- Pd2Cu13 (space group P-1): r2SCAN+SOC (remark: doubtful: it includes the strain energy of another functional's geometry) ΔEf -0.04 eV per atom